First-principles data

compound & space group & theory & Cu RMS displacement per axis at 298 K [Å] & Co RMS displacement per axis at 298 K [Å] & Al RMS displacement per axis at 298 K [Å] & O RMS displacement per axis at 298 K [Å] \\
\hline
CuCoAlO4 & P4122, No. 91 & r2SCAN+U & 0.057 & 0.065 & 0.060 & 0.066 \\